Computed values

crystal & case & functional & remark & CTL (+2/+1) referenced to the VBM of single-layer WS2 [eV] & transition level below conduction band of monolayer WS2 (+2/+1) [eV] & (+2/+1) charge transition level above the a-HfO2 VBM [eV] & CTL (+2/+1) depth below the a-HfO2 CBM [eV] \\
\hline
O vacancy near the interface of amorphous HfO2 on monolayer WS2 & distance to interface 1 = 1.1 Å, in a-HfO2, Hf coordination number 2 & HSE06+D3(BJ) & one site in one model; one charge is only metastable; the defect moves or rebonds away from this site; a lower structure may be missing; this method missed its lab check & 3.50 & -1.43 & 4.76 & 0.79 \\